r2SCAN meta-GGA gives orthorhombic Ba6Mg7F26 [No. 71] an energy of the self-trapped hole level above the valence band maximum of 4.66 eV and a stabilisation energy of the self-trapped hole relative to the delocalised hole of 1.76 eV.
r2SCAN meta-GGA gives monoclinic Ba5Bi5O13(103) surface [No. 5] a surface energy σ of 0.4 J/m^2.
r2SCAN+rVV10 gives the (11-1) surface of Li3Ba2NbN4 [C2/c] (remark: perhaps lowered by a distortion) a surface energy σ of 0.9 J/m^2.
r2SCAN+rVV10 gives monoclinic Ag2HgSiTeS3(110) surface [No. 8] a surface energy σ of 0.4 J/m^2.
r2SCAN+U gives monoclinic LiSn2VO6 [No. 14] a saturation magnetisation μ_0M_s of 0.00 T and an energy of the lowest non-ferromagnetic order relative to the ferromagnetic state of -1 meV per magnetic atom.
r2SCAN meta-GGA gives monoclinic K2BeO2 [No. 14] a ρ of 2.49 g/cc, a formation energy ΔEcp relative to the most competing phases of 1 meV per atom and an E_coh of 4.24 eV/atom.
r2SCAN meta-GGA predicts that monoclinic CuCdGaTe3(010) surface [No. 8] has a surface energy σ of 0.3 J/m^2.
r2SCAN+rVV10 gives the (110) surface of cubic KSbO3 (potassium metaantimonate) [No. 227] (remark: may be polar) a surface energy σ of 1.5 J/m^2.
r2SCAN meta-GGA gives Ba5Ga4Se10 [Cmme] a shear modulus of 21 GPa and a modulus of elasticity in tension of 53 GPa.
r2SCAN+rVV10 gives Ta3Al2N [P4132] a shear modulus of 135 GPa and a modulus of elasticity in tension of 340 GPa.
r2SCAN meta-GGA gives orthorhombic Ho2Nb3Si4 [No. 62] (remark: 4f moments left out) a magnetic moment per atom of 0.0 μB/atom.
the study of adsorption in BEEF-vdW (on RPBE's structures) gives tetragonal pentamolybdenum trisilicide(001) surface (slab: large) a standard deviation of the hydrogen adsorption energy over the BEEF-vdW ensemble of 0.07 eV, a standard deviation of the chlorine adsorption energy over the BEEF-vdW ensemble of 0.11 eV and a spread of the difference between the H* and Cl* binding energies across the BEEF-vdW ensemble of 0.09 eV.
optB86b-vdW predicts that cubic InGe7F32 [No. 217] (remark: the magnetic order is undecided) has a magnetic moment per atom of 0.0 μB/atom.
r2SCAN meta-GGA gives a neutral Cu vacancy defect (Vac_Cu) in wittichenite BiCu3S3 (under copper-rich conditions) an energy of formation of 0.1 eV.
r2SCAN meta-GGA predicts that B20 iron monogermanide(201) surface has a surface energy σ of 1.2 J/m^2.
HSE06 hybrid DFT predicts that cubic Sr6SnO8 [No. 225] has a calculated minimum direct band gap of 4.05 eV and a calculated E_gap with SO coupling of 3.96 eV.